{"formula": "Au7V", "sg": "Fm-3m", "xc": "PBEsol", "density [g/cm³]": 17.66, "mean distance to the nearest neighbour [Å]": 2.875, "lattice constant a [Å]": 8.132, "mean distance from the V site to its 12 nearest neighbours [Å]": 2.875}
{"formula": "TaCrC2", "sg": "P4/mmm", "xc": "PBE", "density [g/cm³]": 10.34, "mean distance to the nearest neighbour [Å]": 2.168, "lattice constant a [Å]": 3.085, "lattice constant c [Å]": 4.337, "mean distance from the Cr site to its 6 nearest neighbours [Å]": 2.177}
{"formula": "P2Te", "sg": "P4/nmm", "xc": "rev-vdW-DF2", "density [g/cm³]": 4.808, "mean distance to the nearest neighbour [Å]": 2.411, "lattice constant a [Å]": 3.746, "lattice constant c [Å]": 9.330, "mean distance from the P site to its 14 nearest neighbours [Å]": 3.295}
{"formula": "Cl6CsCuInRb", "sg": "F-43m", "xc": "PBEsol", "density [g/cm³]": 3.985, "mean distance to the nearest neighbour [Å]": 2.697, "lattice constant a [Å]": 10.05, "mean distance from the Cu site to its 6 nearest neighbours [Å]": 2.473}
{"formula": "NbO6PbSnZr", "sg": "Imm2", "xc": "PBEsol", "density [g/cm³]": 7.253, "mean distance to the nearest neighbour [Å]": 2.076, "lattice constant a [Å]": 5.769, "lattice constant b [Å]": 5.787, "lattice constant c [Å]": 8.312, "mean distance from the Nb site to its 5 nearest neighbours [Å]": 2.002}
{"formula": "ordered Al0.25Ga0.75P", "sg": "P-43m", "case": "-3% (001) biaxial strain", "xc": "PBEsol", "density [g/cm³]": 3.830, "mean distance to the nearest neighbour [Å]": 2.332, "shortest distance from P to its first shell of neighbours [Å]": 2.331, "longest distance from P to its first shell of neighbours [Å]": 2.336, "strain normal to the (001) plane [%]": 2.725}
{"formula": "Ga4Pb", "sg": "P4/nbm", "xc": "PBEsol", "density [g/cm³]": 7.561, "mean distance to the nearest neighbour [Å]": 2.793, "mean distance from the Pb site to its 8 nearest neighbours [Å]": 3.146}
{"formula": "AgRuTiW", "sg": "P4mm", "xc": "PBE", "density [g/cm³]": 11.26, "mean distance to the nearest neighbour [Å]": 2.692, "lattice constant a [Å]": 3.106, "lattice constant c [Å]": 6.737, "mean distance from the Ag site to its 14 nearest neighbours [Å]": 3.000}
{"formula": "CuLi2Sb", "sg": "F-43m", "xc": "PBEsol", "density [g/cm³]": 5.405, "mean distance to the nearest neighbour [Å]": 2.709, "lattice constant a [Å]": 6.255, "mean distance from the Cu site to its 8 nearest neighbours [Å]": 2.709}
{"formula": "Sr2Hg4CdAl", "sg": "R-3m", "xc": "PBEsol", "density [g/cm³]": 9.462, "mean distance to the nearest neighbour [Å]": 3.158, "lattice constant a [Å]": 5.171, "lattice constant c [Å]": 25.40, "mean distance from the Al site to its 14 nearest neighbours [Å]": 3.374}
{"formula": "AgReS4", "sg": "Fd-3m", "xc": "PBE", "density [g/cm³]": 4.386, "mean distance to the nearest neighbour [Å]": 2.216, "lattice constant a [Å]": 10.86, "mean distance from the Ag site to its 12 nearest neighbours [Å]": 3.877}
{"formula": "rock-salt HfN", "sg": "Fm-3m", "xc": "r²SCAN", "density [g/cm³]": 13.93, "mean distance to the nearest neighbour [Å]": 2.256, "lattice constant a [Å]": 4.511, "mean distance from the Hf site to its 6 nearest neighbours [Å]": 2.256, "observed": "density 14 g/cm³, a = 4.52 Å (fcc)"}